At the r²SCAN level, AlGaSSe2 in P1 shows a mh* (harmonic average over directions) of 0.493 m_e and a ΔE vs. Pmm2 order of 1.218 meV atom⁻¹.

At the r²SCAN level, HfTi7O16 in P1 shows a mh* (harmonic average over directions) of 1.588 m_e.

At the PET-OMat-S (machine-learned potential) level, TiPt2Ni in I4/mmm shows an E_f of -0.77 eV/atom.

According to r2SCAN+D3(BJ), C18H8N4Se2 in C2/m (at 1 GPa) has a volume of 9.8 Å³ per atom.

At the HSE level, SnBrI in Pnma (remark: doubtful) shows a me* of 0.44 m_e.

According to PBEsol+DMFT, ErFeC2 in Amm2 has a largest screened d-shell local moment in the paramagnetic phase of 0.472 Bohr magnetons, a max. instantaneous d moment of 1.790 Bohr magnetons and a quasiparticle mass renormalization of 1.466.

At the PET-OMat-S (machine-learned potential) level, Co3Pd2Si5 in P4/mmm (on the lattice of Co3Ni2Si5) shows a C44 of 74.00 GPa, an isotropic Poisson ratio (VRH) of 0.419, a polycrystalline longitudinal sound velocity of 6.718 km/s, a polycrystalline transverse sound velocity of 2.502 km/s and a Debye temperature from elastic constants of 380.9 K.

According to PBEsol+DMFT, Ta3NbO5 in Cm has a computed Eg of 0.00 eV.

According to r²SCAN, La4CoBiSb in Amm2 has a length of lattice vector a of 4.837 Å, a unit-cell edge length b of 5.192 Å, a lattice parameter c of 16.94 Å, a crystallographic density Dx of 7.381 g/cm3, a mean nearest-neighbour (NN) spacing of 2.906 Å and a shortest La nearest-neighbour distance of 2.419 Å.

At the r²SCAN level, Rb2SnCl4 in C2/m shows a volume of 31.7 Å³ per atom.

According to vdW-DF3-opt1, Cs2InH5 in P4/mmm has an E_f of -0.17 eV/atom.

According to GGA-PBEsol, In2Al5As4P3 in R3m (at 1 GPa) has a computed Eg of 0.65 eV.

According to MACE-MPA-0 (machine-learned potential), RhPdO2 in R-3m (-0.8% uniaxial strain along [0001]) has an energy difference ΔE with respect to the unstrained lattice of 0.563 meV atom⁻¹ and a uniaxial normal stress (compression negative) of -1.799 GPa.

At the GGA-PBEsol level, ilmenite-type MgSnO3 in R-3 shows a length of lattice vector a of 5.279 Å, a lattice parameter c of 14.10 Å, a crystallographic density Dx of 5.593 g/cm3 and a mean nearest-neighbour (NN) spacing of 2.045 Å. Measurements on it find a = 5.234 Å (rhombohedral).

According to HSE, Fe3Co3Pt2 in Fmmm (-2.25% biaxial strain in the (010) plane) has a computed Eg of 0.00 eV.

According to r²SCAN, RuGe4 in P3121 has a bulk modulus B0 of 111 GPa.